Crystal & Space group & Case & Theory & Remark & Result \\
\hline
rhombohedral LuLaPCl & #160 & at the lattice parameters of LuYPCl & GGA-PBEsol & - & density of states N(E) averaged over approximately E_F ± 0.2 eV 0.430 states/eV per atom; average Fermi velocity 5.642 10⁵ m/s \\
trigonal ZrTa2C3 & #164 & ε_[0001] = +0.8%, uniaxial & optB88-vdW & - & density of states N(E) averaged over approximately E_F ± 0.2 eV 0.299 states/eV per atom \\
SnSi2CGe2 & Cm & +2.4% biaxial strain in the (001) plane & revPBE & doubtful & density of states N(E) averaged over approximately E_F ± 0.2 eV 0.123 states/eV per atom \\
rhombohedral HfWTi3C5 & #160 & - & GGA-PBE & - & density of states N(E) averaged over approximately E_F ± 0.2 eV 0.233 states/eV per atom \\
PtPb4 & P4/nbm & -2.25% biaxial strain in the (100) plane, other dimensions held & GGA-PBEsol & - & density of states N(E) averaged over approximately E_F ± 0.2 eV 0.475 states/eV per atom; ΔE vs. the undeformed cell 11.65 meV atom⁻¹; ⟨σ_∥⟩ (tension positive) -3.281 GPa \\
tetragonal LaGa3Te4 & #97 & - & GGA-PBE & - & density of states N(E) averaged over approximately E_F ± 0.2 eV 0.339 states/eV per atom \\
cubic YB6 & #221 & ε_biax = +2.25% in the (111) plane, all other strains zero & r2SCAN meta-GGA & - & density of states N(E) averaged over approximately E_F ± 0.2 eV 0.122 states/eV per atom; ΔE vs. the undeformed cell 11.05 meV atom⁻¹; ⟨σ_∥⟩ (tension positive) 7.954 GPa \\
tetragonal Sr2CdFeO4 & #139 & (100)-plane biaxial strain: -0.8% & GGA-PBEsol & - & density of states N(E) averaged over approximately E_F ± 0.2 eV 0.476 states/eV per atom; spin polarization P close to the Fermi level -62.50 %; maximum spin magnetic moment on a single atom 2.534 μB; ΔE vs. the undeformed cell 1.364 meV atom⁻¹; ⟨σ_∥⟩ (tension positive) -1.619 GPa \\
Cd3Ga2Ge3C2 & P-6m2 & at 3 GPa & GGA-PBEsol & - & density of states N(E) averaged over approximately E_F ± 0.2 eV 0.446 states/eV per atom \\
monoclinic ordered Ta0.5Nb0.5W & #10 & - & GGA-PBE & - & density of states N(E) averaged over approximately E_F ± 0.2 eV 0.728 states/eV per atom \\
GaAs & - & sheet & GGA-PBEsol & doubtful & density of states N(E) averaged over approximately E_F ± 0.2 eV 0.113 states/eV per atom \\
monoclinic Sr2LaTaAs4 & #12 & ε_[010] = +1%, uniaxial & GGA-PBE & - & density of states N(E) averaged over approximately E_F ± 0.2 eV 0.208 states/eV per atom; ΔE vs. the undeformed cell 0.630 meV atom⁻¹; uniaxial stress (tension positive) 0.766 GPa \\